Simulation summary

Calculations on Al2As7Ga4In in R3m, #160 (in the InGa4Al2P7 lattice) with r2SCAN (remark: doubtful) yield a m_e* of 0.34 m0.

With PBEsol, we obtain for Ag3CoNi4 in P4mm, #99 ((100) plane strained biaxially by +1.5%) an average volume per atom of 13 A^3/atom.

With HSE06, we obtain for As2BGa2P in Imm2, #44 ((001) plane strained biaxially by +2%) a calculated energy gap of 1.0 eV.

With vdW-DF-cx, we obtain for Al4CoCuTi2 in R-3m, #166 an average volume per atom of 14 A^3/atom.

Calculations on Hf5S2Se6Te2 in P3m1, #156 with r²SCAN+D3(BJ) yield an E_f of -1.5 eV atom⁻¹.

Calculations on Mg2Pb5S5Se2 in Cm, #8 with SCAN yield a calculated E_g (direct) of 1.067 eV.

With MN12-SX, we obtain for MgRu2Ta in Fm-3m, #225 a near-Fermi-level density of states (DOS, window half-width ≈ 0.2 eV) of 0.533 states/eV per atom and an average Fermi velocity of 5.415 10⁵ m/s.

Calculations on Ba3YZn4 in P4/mmm with SevenNet-0 (machine-learned potential) yield a shear modulus (VRH average) of 11.57 GPa, an E_Hill of 30.07 GPa, an elastic constant C11 of 39.70 GPa, an elastic constant C12 of 19.10 GPa, an elastic constant C13 of 16.78 GPa and an elastic constant C33 of 39.97 GPa.